Calculated properties

HSE gives V_O near the a-Al₂O₃/a-InGa₃Zn₂O₈ interface (2.3 Å into the amorphous InGa3Zn2O8 from interface 2, total charge +1, reaction: H in the O vacancy → the vacancy + H on a nearby anion) (remark: one path at one site in one model; the products have a lower arrangement; not checked against measurements) a backward barrier of 0.80 eV and a reaction energy, ΔE of 0.50 eV.
HSE06-D3(BJ)//r²SCAN+rVV10 with a CCSD(T) cluster correction predicts that the etch step (*CH2)SiF2(CH3) + HF(g) + NH3(g) → *CH3 + NH3(g) + SiF3(CH3)(g) (HF breaking the last Si-C back bond, with NH3 as the proton's relay) on hydroxylated (101) face of α-cristobalite (SiO₂) bearing 4.9 Q³ silanols per nm² (periodic slab with a lateral area of 1.63 nm²) (remark: r2SCAN+rVV10 missed its lab check on barriers; a higher saddle may lie on the way; the saddle covers only a later part of the step; the saddle covers only part of the step) has a reverse barrier from the adsorbed products of 2.43 eV.
HSE predicts that an O vacancy near the interface of amorphous SiO2 on amorphous InGaZnO4 (1.2 Å into the amorphous InGaZnO4 from interface 2, total charge +1, reaction: H in the O vacancy → the vacancy + H on a nearby anion) (remark: one path at one site in one model; the products have a lower arrangement; not checked against measurements) has a backward barrier of 0.93 eV and a reaction energy, ΔE of 0.01 eV.
r²SCAN predicts that a near-interface Ga dangling bond with three N back-bonds at SiO₂ on both polar faces of GaN (0.7 Å into the GaN from interface 1, the Ga face, (0001), of GaN against SiO2, total charge 0, reaction: Ga-H → bare Ga + H on a nearby anion) (remark: one path at one site in one model; the end is hardly a minimum; not checked against measurements) has a backward barrier of 0.02 eV and a reaction energy, ΔE of 1.67 eV.
HSE gives an O vacancy near the a-Al₂O₃/ZnO(112̄0) interface (5.3 Å into the amorphous Al2O3 from interface 1, total charge +1, reaction: H in the O vacancy → the vacancy + H on a nearby anion) (remark: one path at one site in one model; the products have a lower arrangement; not checked against measurements) a backward barrier of 1.26 eV and a reaction energy, ΔE of 1.72 eV.
HISS predicts that an O vacancy near the monoclinic-HfO₂(001)/amorphous-SiO₂ interface (6.0 Å into the amorphous SiO2 from interface 1, total charge 0, reaction: Si-Si + H2 → Si-H + H-Si) (remark: one path at one site in one model; an end point may not be fully relaxed; not checked against measurements) has a backward barrier of 2.73 eV.
HSE06-D3(BJ)//r²SCAN+rVV10 predicts that the etch step (*Si)3Si• + SF4(g) → (*Si)3SiF + SF3(g) (the dangling bond taking F from SF4) on Si(111), with one H on each top Si atom (1.15 nm² cell) (remark: this method missed its lab check on barriers; its electronic state is in doubt; semilocal DFT tends to lower or remove radicals' barriers) has a reverse barrier from the adsorbed products of 2.03 eV.
RPBE gives an O vacancy near the interface of HfO2/SiO2 on Si(001) (0.7 Å into the amorphous SiO2 from interface 1, the upper (001) face of Si against SiO2, total charge 0, reaction: Si-Si + HF → Si-F + H-Si) (remark: one path at one site in one model; an end point may not be fully relaxed; not checked against measurements) a backward barrier of 2.49 eV.
HISS predicts that an O vacancy near the interface of amorphous HfO2 on amorphous InGa3Zn2O8 (0.2 Å into the amorphous HfO2 from interface 1, total charge 0, reaction: the O vacancy + H2 → 2 H on its cations) (remark: one path at one site in one model; may include a change elsewhere in the stack; the products have a lower arrangement; not checked against measurements) has a backward barrier of 1.16 eV.
r²SCAN+rVV10 predicts that a near-interface Si dangling bond with three N back-bonds at Si₃N₄ on both polar faces of Al₀.₂₅Ga₀.₇₅N (5.1 Å into the amorphous Si3N4 from interface 2, the N face, (000-1), of Al0.25Ga0.75N against Si3N4, total charge 0, reaction: Si-H + H′2 → Si-H′ + HH′) (remark: one path at one site in one model; the products have a lower arrangement; not checked against measurements) has a backward barrier of 0.55 eV and a reaction energy, ΔE of 1.73 eV.
HSE06-D3(BJ)//r²SCAN+rVV10 with a ωB97M-V cluster correction gives the reaction SiH3* + H* → SiH2* + H2(g) (elimination from an adsorbed fragment; the group's H leaves with the other site's H) at neighbouring atoms of two dimers in one row (Ge-SiH3 and Ge-H) on Ge(001)-(2×1) with all other surface sites capped by H (2.56 nm² slab cell) (remark: not checked against measurements; may be too high, as the path was followed without spin; the path's product lies well above the lowest) a reverse barrier from the adsorbed products of 0.38 eV.
r²SCAN+rVV10 gives near-interface O vacancy in Al₂O₃/Al₀.₂₅Ga₀.₇₅N(0001) (0.8 Å into the amorphous Al2O3 from interface 1, the Ga face, (0001), of Al0.25Ga0.75N against Al2O3, total charge 0, reaction: the O vacancy + H2 → 2 H on its cations) (remark: one path at one site in one model; an end point may not be fully relaxed; more than one step, with one saddle converged; the path dips below its end; the products have a lower arrangement; not checked against measurements) a backward barrier of 0.88 eV.
HISS gives a Si dangling bond with mixed back-bonding (two O, one Si) near SiO₂-covered Si(110) (1.4 Å into the amorphous SiO2 from interface 1, total charge +1, reaction: Si-H → bare Si + H in a nearby bond) (remark: one path at one site in one model; the same calculation in HSE06 missed its lab check) a backward barrier of 0.65 eV.
RPBE//r²SCAN+rVV10 predicts that the etch step *AlCl + *OH + HF(g) + HF(g) → *AlCl-F + HF(g) + H2O(g) (HF turning OH into H2O, with a second HF as the proton's relay) on chlorinated α-Al₂O₃(0001) (terminal Cl: 5.1 nm⁻², bridging OH: 5.1 nm⁻²) (periodic slab with a lateral area of 1.37 nm²) (remark: not checked against measurements; the product is barely a minimum) has a reverse barrier from the adsorbed products of 0.05 eV.
rev-vdW-DF2//r²SCAN+rVV10 gives the etch step *HfF5 + HCl(g) → *HfF5-Cl + H (on 1 F) (HCl splitting its H-Cl bond) on HfO₂(1̄11) (monoclinic, fluorinated surface, 18.3 F/nm²) (lateral cell area of 1.31 nm²) (remark: not checked against measurements; other bonds change too; the product isn't quite the equation's; the surface is metastable, as it has a lower form) a barrier height for the reverse reaction of 0.48 eV.
RPBE//r²SCAN+rVV10 predicts that the etch step (*N)3Si(NH2) + HF(g) → (*N)3SiF + NH3(g) (HF replacing NH2) on (101̄0) surface of β-Si₃N₄ terminated by NH₂ (4.5 nm⁻²) and NH (4.5 nm⁻²) (periodic slab with a lateral area of 1.32 nm²) (remark: r2SCAN+rVV10 missed its lab check on barriers; a higher saddle may lie on the way; the saddle covers only a later part of the step; the saddle covers only part of the step) has a reverse barrier from the adsorbed products of 1.89 eV.
HSE06-D3(BJ)//r²SCAN+rVV10 gives the etch step (*Si)Si(OH)3 + H2O(g) → *SiH + Si(OH)4(g) (H2O breaking the last Si-Si back bond; once the site has reacted with 2 H2O) on Si0.5Ge0.5(100)-(2×1), with one H on each dimer atom (at the Si that starts bonded to O at 1.63, O at 1.64, O at 1.65 and Si at 2.36 Å, whose 2.36 Å bond breaks, 1.22 nm² cell) (remark: r2SCAN+rVV10 missed its lab check on barriers; may include the relief of strain in an etched pit; one random arrangement of the alloy) a reverse barrier from the adsorbed products of 2.49 eV.
rev-vdW-DF2//r²SCAN+rVV10 predicts that the etch step *SnF + HCl(g) → *SnF-Cl + H (on 1 F) (HCl splitting its H-Cl bond) on SnO₂(110) (rutile, fluorinated, terminal F: 4.7 nm⁻², bridging F: 4.7 nm⁻²) (lateral cell area of 1.29 nm²) (remark: not checked against measurements; other bonds change too; sensitive to the slab's thickness; the product isn't quite the equation's) has a barrier height for the reverse reaction of 0.40 eV.
r²SCAN+rVV10 gives the etch step *GaCl + HCl(g) → *GaCl-Cl + H (on 1 N) (HCl splitting its H-Cl bond) on GaN(0001), with three Cl for every four top Ga atoms (at one NGa₄ unit with initial-state N–Ga distances of 1.93, 1.94, 1.95 and 1.98 Å, lateral cell area 1.05 nm²) (remark: not checked against measurements; a higher saddle may lie on the way; a lower path may exist; the polar slab has an unscreened field; the saddle covers only a later part of the step; the saddle covers only part of the step) a barrier height for the reverse reaction of 1.05 eV.
r²SCAN+rVV10 gives the oxygen vacancy near the interface of a HfO₂/SiO₂ bilayer on (001)-oriented Si₀.₇₅Ge₀.₂₅ strained to the lattice parameter of Si (0.7 Å into the amorphous SiO2 from interface 1, the upper (001) face of Si0.75Ge0.25 against SiO2, total charge 0, reaction: Si-Si + H2 → Si-H + H-Si) (remark: one path at one site in one model; not checked against measurements) a backward barrier of 2.33 eV.
RPBE gives an unsaturated Ga bond with As_2O back-bonds near the interface of Al₂O₃ on cation-terminated In₀.₅Ga₀.₅As(001) (0.5 Å into the In0.5Ga0.5As from interface 2, the lower cation-terminated (001) face of In0.5Ga0.5As against Al2O3, total charge 0, reaction: Ga-H → bare Ga + H in a nearby bond) (remark: one path at one site in one model; the bonds that change differ from those named; the products have a lower arrangement; not checked against measurements) a backward barrier of 0.22 eV and a reaction energy, ΔE of 0.73 eV.
rev-vdW-DF2//r²SCAN+rVV10 gives the etch step CHF3(g) → CF2 (near the surface, with no covalent bond to it) + F (on 1 Ti) + H (on 1 O) (CHF3 breaking its C-F bond) on clean anatase TiO₂ (001) slab (lateral cell area of 1.28 nm²) (remark: not checked against measurements; a higher saddle may lie on the way; the saddle covers only a later part of the step; the saddle covers only part of the step) a barrier height for the reverse reaction of 0.14 eV.
RPBE predicts that regular network Si-O bond near the interface of a-SiO₂ with an a-La₂O₃ overlayer (2.7 Å into the amorphous SiO2 from interface 1, total charge 0, reaction: Si-O + a free H atom → Si• + H-O) (remark: one path at one site in one model; an end point may not be fully relaxed; may include a change elsewhere in the stack; more than one step, with one saddle converged; no saddle lies above both ends; not checked against measurements) has a backward barrier of 0.40 eV.
rev-vdW-DF2//r²SCAN+rVV10 gives the etch step *WOCl2 + *Cl → WOCl3(g) (the W is an adatom, and takes Cl from the terrace) on W(110) with 3.5 Cl per nm² on its terrace (1.13 nm² cell) (remark: not checked against measurements; a higher saddle may lie on the way; the product is barely a minimum) a reverse barrier from the adsorbed products of -0.01 eV.
RPBE//r²SCAN+rVV10 gives the reaction AlMe2* → AlMe* + Me* (further dissociation; following AlMe3 → AlMe2* + Me*; the grafted Al is bonded to three Ru of the surface) on clean ruthenium (0001) surface (1.01 nm² slab cell) (remark: not checked against measurements; a higher saddle may lie on the way; a ligand had already left the adsorbed group, unlike in the equation; other bonds change too; the starting fragment isn't quite the equation's; the surface rearranged as it relaxed) a reverse activation barrier E_a(rev) of 0.30 eV.
r²SCAN predicts that a regular O atom near the interface of amorphous HfO2 on amorphous In3GaZn2O8 (1.6 Å into the amorphous In3GaZn2O8 from interface 2, total charge +1, reaction: O-H → H on another O, sought towards the channel's middle) (remark: one path at one site in one model; the end is hardly a minimum; the products have a lower arrangement; not checked against measurements) has a backward barrier of 0.00 eV.
r²SCAN+rVV10 predicts that the etch step *RhF3 + *F → RhF4(g) (the Rh is an adatom, and takes F from the terrace) on Rh(111) with 9.1 F per nm² on its terrace (0.99 nm² cell) (remark: not checked against measurements; its electronic state is in doubt; r2SCAN+rVV10's magnetism here may be an artefact) has a reverse barrier from the adsorbed products of 0.89 eV.
r²SCAN+rVV10 gives the etch step *Ga + *AsH2 + HCl(g) → *Ga-Cl + AsH3(g) (HCl turning AsH2 into AsH3; once the site has reacted with 1 HCl) on GaAs(110), with one OH on each top Ga and one H on each top As (1.35 nm² cell) (remark: not checked against measurements; a barrierless path may exist; a higher saddle may lie on the way; a lower path may exist; a surface atom is also pulled from its site; the saddle covers only a later part of the step; the saddle covers only part of the step; the surface is metastable, as it has a lower form) a reverse barrier from the adsorbed products of 0.12 eV.
r²SCAN gives regular O atom near the a-HfO₂/a-InGaZn₄O₇ interface (5.4 Å into the amorphous HfO2 from interface 1, total charge +1, reaction: O-H → H on another O, sought towards the channel's middle) (remark: one path at one site in one model; not checked against measurements) a backward barrier of 0.72 eV.
HSE gives a dangling bond of O3≡Si• type near the SiO₂/Si₀.₇₅Ge₀.₂₅(110) interface (Si₀.₇₅Ge₀.₂₅ strained to Si) (4.3 Å into the amorphous SiO2 from interface 2, total charge 0, reaction: Si• + NH3 → Si-NH2 + H) (remark: one path at one site in one model; the bonds that change differ from those named; an end point may not be fully relaxed; the products have a lower arrangement; not checked against measurements) a backward barrier of 0.38 eV.
rev-vdW-DF2//r²SCAN+rVV10 gives the etch step *AlF + *N + HF(g) + H2O(g) → *AlF-F + *N-H + H2O(g) (HF splitting its H-F bond over AlF and N, with H2O as the proton's relay) on AlN(0001), with three F for every four top Al atoms (starting coordination of one N at the site: 4 Al at 1.91, 1.93, 1.94, 1.95 Å, A_cell = 1.00 nm²) (remark: not checked against measurements; a higher saddle may lie on the way; a lower path may exist; other bonds change too; the polar slab has an unscreened field; the product isn't quite the equation's; the saddle covers only a later part of the step; the saddle covers only part of the step) a reverse barrier from the adsorbed products of 1.66 eV.
HISS gives a regular O atom near the interface of amorphous Al2O3 on amorphous InGaZn4O7 (6.7 Å into the amorphous InGaZn4O7 from interface 2, total charge +1, reaction: O-H → H on another O, sought towards the channel's middle) (remark: one path at one site in one model; the products have a lower arrangement; not checked against measurements) a backward barrier of 0.54 eV and a reaction energy, ΔE of 0.17 eV.